DFT results

Formula  Symmetry  System  Theory  Remark  Result
CsRbMg3SiAs4  P2  +4.5% shear strain between [010] and [100]  r²SCAN  -  energy relative to the unstrained cell 4.847 meV/atom; shear stress 1.234 GPa
ordered MgS₀.₂₅Se₀.₅Te₀.₂₅  No. 115  uniaxial strain ε = +0.8% along [110]  GGA-PBEsol  -  energy relative to the unstrained cell 0.141 meV/atom; uniaxial stress, positive in tension 0.214 GPa
Zn₃Se₂Te  No. 44  (001) in-plane biaxial strain of +1.5%  GGA-PBEsol  -  energy relative to the unstrained cell 2.422 meV/atom; mean in-plane stress, positive in tension 1.057 GPa
Ga₂AlAs₃  No. 156  (0001) in-plane biaxial strain of +3.6%  PET-OMat-S (machine-learned potential)  -  energy relative to the unstrained cell 26.38 meV/atom; mean in-plane stress, positive in tension 4.608 GPa
ordered ZnS₀.₅Se₀.₅  No. 122  (110) in-plane biaxial strain of +1%  GGA-PBEsol  -  energy relative to the unstrained cell 1.700 meV/atom; mean in-plane stress, positive in tension 1.308 GPa
ordered BaS₀.₂Se₀.₈  No. 71  uniaxial strain ε = +0.8% along [010]  GGA-PBEsol  -  energy relative to the unstrained cell 0.604 meV/atom; uniaxial stress, positive in tension 0.691 GPa
ordered W₀.₅Mo₀.₅O₂  No. 65  -2.25% uniaxial deformation along [001], cell otherwise fixed  r²SCAN  doubtful  energy relative to the unstrained cell 8.727 meV/atom
Cs₃K₂AuSb₂  No. 166  (0001) in-plane biaxial strain of -1.2%  optB88-vdW  -  energy relative to the unstrained cell 1.595 meV/atom; mean in-plane stress, positive in tension -0.525 GPa
15R-SiC  R3m  +0.8% biaxial strain in the (11-20) plane  MACE-MPA-0 (machine-learned potential)  -  energy relative to the unstrained cell 2.156 meV/atom; mean in-plane stress, positive in tension 4.044 GPa
CsRbGeBr₄  No. 107  (110) in-plane biaxial strain of -2%  GGA-PBEsol  -  energy relative to the unstrained cell 2.855 meV/atom; mean in-plane stress, positive in tension -0.646 GPa
Hf2V3Pt  R-3m  +1.5% uniaxial strain along [0001], other dimensions held  PET-OMAD-S (machine-learned potential)  -  energy relative to the unstrained cell 3.066 meV/atom; uniaxial stress, positive in tension 4.129 GPa
D022 VPt₃  No. 139  uniaxial strain ε = +0.75% along [110]  MEAM (force field)  -  energy relative to the unstrained cell 0.840 meV/atom; uniaxial stress, positive in tension 2.602 GPa